Simulation summary

At the r2SCAN+rVV10 level, Ba2La2Se5 [Cmce] (at 600 K) shows a κph of 0.75 W/mK, a kL (no isotope scattering) of 0.75 W/mK, a κph with boundary scattering for 100 nm grains of 0.67 W/mK, a lattice thermal diffusivity (D_lat) of 0.55 mm²/s, a volumetric heat capacity at constant volume of 1.36 MJ/(m³ K) and a heat-capacity-weighted anharmonic linewidth (% of frequency) of 4.4.
According to DFT (r2SCAN), YCu2O4 [C2/c] (for T = 600 K) has a κph of 8.5 W/mK, a kL (no isotope scattering) of 8.5 W/mK, a κph with boundary scattering for 100 nm grains of 6.0 W/mK, a lattice thermal diffusivity (D_lat) of 2.4 mm²/s, a volumetric heat capacity at constant volume of 3.56 MJ/(m³ K) and a heat-capacity-weighted anharmonic linewidth (% of frequency) of 2.1.
At the DFT (r2SCAN) level, ScIn(AsO4)2 [I-4m2] (for T = 600 K) shows a κph of 3.5 W/mK, a kL (no isotope scattering) of 3.5 W/mK, a κph with boundary scattering for 100 nm grains of 3.0 W/mK, a lattice thermal diffusivity (D_lat) of 1.1 mm²/s, a volumetric heat capacity at constant volume of 3.17 MJ/(m³ K) and a heat-capacity-weighted anharmonic linewidth (% of frequency) of 4.4.
At the r2SCAN+rVV10 level, molybdenum(IV) telluride [P-6m2] (for T = 600 K) shows a lattice contribution to the thermal conductivity parallel to a of 13 W/mK, a κph ∥ b of 13 W/mK and a c-axis lattice thermal conductivity of 0.51 W/mK.
At the r2SCAN+U level, Ni5O8 [R-3m] (at 300 K) shows a κph of 30 W/mK, a kL (no isotope scattering) of 31 W/mK, a κph with boundary scattering for 100 nm grains of 16 W/mK, a lattice thermal diffusivity (D_lat) of 11 mm²/s, a volumetric heat capacity at constant volume of 2.80 MJ/(m³ K) and a heat-capacity-weighted anharmonic linewidth (% of frequency) of 0.66.
At the r2SCAN+U level, La2CoGaO6 [R-3] (for T = 300 K) shows a κph of 3.3 W/mK, a kL (no isotope scattering) of 3.3 W/mK, a κph with boundary scattering for 100 nm grains of 2.9 W/mK, a lattice thermal diffusivity (D_lat) of 1.1 mm²/s, a volumetric heat capacity at constant volume of 2.90 MJ/(m³ K) and a heat-capacity-weighted anharmonic linewidth (% of frequency) of 3.0.
According to DFT (r2SCAN), IrBiP [P21/c] (at 300 K) has a κph of 22 W/mK, a kL (no isotope scattering) of 22 W/mK, a κph with boundary scattering for 100 nm grains of 8.9 W/mK, a lattice thermal diffusivity (D_lat) of 11 mm²/s, a volumetric heat capacity at constant volume of 1.90 MJ/(m³ K) and a heat-capacity-weighted anharmonic linewidth (% of frequency) of 0.49.
At the DFT (r2SCAN) level, Na2Si2S5 [Cmcm] (for T = 300 K) shows a lattice contribution to the thermal conductivity parallel to a of 0.44 W/mK, a κph ∥ b of 0.53 W/mK and a c-axis lattice thermal conductivity of 0.79 W/mK.
According to DFT (r2SCAN), BaLu2O4 [Fd-3m] (at 300 K) has a κph of 7.6 W/mK, a kL (no isotope scattering) of 7.7 W/mK, a κph with boundary scattering for 100 nm grains of 4.2 W/mK, a lattice thermal diffusivity (D_lat) of 3.7 mm²/s, a volumetric heat capacity at constant volume of 2.09 MJ/(m³ K) and a heat-capacity-weighted anharmonic linewidth (% of frequency) of 2.8.
At the DFT (r2SCAN) level, Mg3Nb6O11 [P-3m1] (at 300 K) shows a lattice contribution to the thermal conductivity parallel to a of 19 W/mK, a κph ∥ b of 19 W/mK and a c-axis lattice thermal conductivity of 16 W/mK.
At the r2SCAN+rVV10 level, ZnSnSbAs [Cc] (for T = 600 K) shows a lattice contribution to the thermal conductivity parallel to a of 5.3 W/mK, a κph ∥ b of 5.2 W/mK and a c-axis lattice thermal conductivity of 5.6 W/mK.
At the r2SCAN+U level, FeOF [Pmn21] (at 300 K) shows a lattice contribution to the thermal conductivity parallel to a of 9.6 W/mK, a κph ∥ b of 5.8 W/mK and a c-axis lattice thermal conductivity of 6.9 W/mK.